Calculated properties

CsAuF6 in R-3 / r2SCAN / 5p orbital population per Cs atom (occupied states) 6.0 / centre of gravity of the occupied Cs 5p states with respect to the top of the valence band -3.82 eV / 5d orbital population per Au atom (occupied states) 7.9 / centre of gravity of the occupied Au 5d states with respect to the top of the valence band -4.89 eV / 2p orbital population per F atom (occupied states) 5.5 / centre of gravity of the occupied F 2p states with respect to the top of the valence band -1.90 eV
C13H15NO2 in P-1 / r2SCAN+rVV10 / 2p orbital population per N atom (occupied states) 3.2 / centre of gravity of the occupied N 2p states with respect to the top of the valence band -4.50 eV
CuSeO<sub>4</sub> in C222<sub>1</sub> / r2SCAN+U / 3d orbital population per Cu atom (occupied states) 9.2 / centre of gravity of the occupied Cu 3d states with respect to the top of the valence band -3.03 eV / 4p orbital population per Se atom (occupied states) 1.4 / centre of gravity of the occupied Se 4p states with respect to the top of the valence band -5.61 eV / 2p orbital population per O atom (occupied states) 4.9 / centre of gravity of the occupied O 2p states with respect to the top of the valence band -2.53 eV
HfPdCuZn in F-43m / r2SCAN / 5d orbital population per Hf atom (occupied states) 3.3 / E<sub>F</sub>-referenced center of mass of the occupied Hf 5d partial DOS -2.66 eV / 4d orbital population per Pd atom (occupied states) 9.2 / E<sub>F</sub>-referenced center of mass of the occupied Pd 4d partial DOS -3.83 eV / 3d orbital population per Cu atom (occupied states) 9.7 / E<sub>F</sub>-referenced center of mass of the occupied Cu 3d partial DOS -3.43 eV
Ca<sub>3</sub>Ni<sub>4</sub>Al<sub>2</sub> in C2/m / r2SCAN / 3d orbital population per Ni atom (occupied states) 9.0 / E<sub>F</sub>-referenced center of mass of the occupied Ni 3d partial DOS -1.70 eV / 3p orbital population per Al atom (occupied states) 2.8 / E<sub>F</sub>-referenced center of mass of the occupied Al 3p partial DOS -2.62 eV
C<sub>11</sub>H<sub>11</sub>F<sub>3</sub>N<sub>2</sub>O<sub>4</sub>S in P-1 / r2SCAN+rVV10 / 2p orbital population per N atom (occupied states) 3.3 / centre of gravity of the occupied N 2p states with respect to the top of the valence band -7.20 eV / 3p orbital population per S atom (occupied states) 1.4 / centre of gravity of the occupied S 3p states with respect to the top of the valence band -7.30 eV / 2p orbital population per F atom (occupied states) 5.1 / centre of gravity of the occupied F 2p states with respect to the top of the valence band -7.03 eV
RhGeSbO6 in P-31c / r2SCAN / 5s orbital population per Sb atom (occupied states) 0.7 / centre of gravity of the occupied Sb 5s states with respect to the top of the valence band -9.41 eV / 5p orbital population per Sb atom (occupied states) 1.0 / centre of gravity of the occupied Sb 5p states with respect to the top of the valence band -6.07 eV / 2p orbital population per O atom (occupied states) 5.0 / centre of gravity of the occupied O 2p states with respect to the top of the valence band -4.22 eV
Ti8SnBi2 in C2/m / r2SCAN / 3d orbital population per Ti atom (occupied states) 3.0 / E<sub>F</sub>-referenced center of mass of the occupied Ti 3d partial DOS -1.29 eV / 5s orbital population per Sn atom (occupied states) 1.4 / E<sub>F</sub>-referenced center of mass of the occupied Sn 5s partial DOS -8.25 eV / 5p orbital population per Sn atom (occupied states) 3.2 / E<sub>F</sub>-referenced center of mass of the occupied Sn 5p partial DOS -3.10 eV
CaYCuTe<sub>2</sub>Se in Cmcm / r2SCAN+rVV10 / 4d orbital population per Y atom (occupied states) 2.0 / 3d orbital population per Cu atom (occupied states) 9.8 / centre of gravity of the occupied Cu 3d states with respect to the top of the valence band -2.31 eV / 5s orbital population per Te atom (occupied states) 1.8 / centre of gravity of the occupied Te 5s states with respect to the top of the valence band -11.10 eV / 5p orbital population per Te atom (occupied states) 4.9
InGaSn<sub>3</sub> in P2<sub>1</sub>/m / r2SCAN / 4p orbital population per Ga atom (occupied states) 1.9 / E<sub>F</sub>-referenced center of mass of the occupied Ga 4p partial DOS -4.05 eV / 5s orbital population per Sn atom (occupied states) 1.5 / E<sub>F</sub>-referenced center of mass of the occupied Sn 5s partial DOS -6.86 eV / 5p orbital population per Sn atom (occupied states) 2.4 / E<sub>F</sub>-referenced center of mass of the occupied Sn 5p partial DOS -3.15 eV
Rb<sub>2</sub>NiBr<sub>4</sub>Cl<sub>2</sub> in I4/mmm / r2SCAN+U+rVV10 / 4p orbital population per Rb atom (occupied states) 6.0 / E<sub>F</sub>-referenced center of mass of the occupied Rb 4p partial DOS -9.17 eV / 3d orbital population per Ni atom (occupied states) 8.3 / E<sub>F</sub>-referenced center of mass of the occupied Ni 3d partial DOS -3.57 eV / 4p orbital population per Br atom (occupied states) 5.4 / E<sub>F</sub>-referenced center of mass of the occupied Br 4p partial DOS -1.71 eV
BaAu<sub>2</sub>Ga<sub>5</sub> in Immm / r2SCAN / 5p orbital population per Ba atom (occupied states) 5.9 / E<sub>F</sub>-referenced center of mass of the occupied Ba 5p partial DOS -13.78 eV / 5d orbital population per Au atom (occupied states) 9.5 / E<sub>F</sub>-referenced center of mass of the occupied Au 5d partial DOS -5.48 eV / 4s orbital population per Ga atom (occupied states) 1.3 / E<sub>F</sub>-referenced center of mass of the occupied Ga 4s partial DOS -6.16 eV
ScSbTe in Pnma / r2SCAN+rVV10 / 5s orbital population per Te atom (occupied states) 1.8 / centre of gravity of the occupied Te 5s states with respect to the top of the valence band -11.70 eV / 5p orbital population per Te atom (occupied states) 4.5 / centre of gravity of the occupied Te 5p states with respect to the top of the valence band -3.26 eV
SrMg2PtSn in I4mm / r2SCAN / 5d orbital population per Pt atom (occupied states) 9.5 / E<sub>F</sub>-referenced center of mass of the occupied Pt 5d partial DOS -2.94 eV / 5s orbital population per Sn atom (occupied states) 1.7 / E<sub>F</sub>-referenced center of mass of the occupied Sn 5s partial DOS -7.23 eV / 5p orbital population per Sn atom (occupied states) 4.0 / E<sub>F</sub>-referenced center of mass of the occupied Sn 5p partial DOS -1.91 eV
CaLa3Au2 in Pmc21 / r2SCAN / 5d orbital population per La atom (occupied states) 2.4 / E<sub>F</sub>-referenced center of mass of the occupied La 5d partial DOS -1.53 eV / 4f orbital population per La atom (occupied states) 0.1 / E<sub>F</sub>-referenced center of mass of the occupied La 4f partial DOS -1.66 eV / 5d orbital population per Au atom (occupied states) 9.5 / E<sub>F</sub>-referenced center of mass of the occupied Au 5d partial DOS -4.91 eV
NiMn2O4 in Fdd2 / r2SCAN+U / 3d orbital population per Ni atom (occupied states) 8.1 / centre of gravity of the occupied Ni 3d states with respect to the top of the valence band -3.76 eV / 3d orbital population per Mn atom (occupied states) 4.9 / centre of gravity of the occupied Mn 3d states with respect to the top of the valence band -3.73 eV / 2p orbital population per O atom (occupied states) 5.1 / centre of gravity of the occupied O 2p states with respect to the top of the valence band -3.80 eV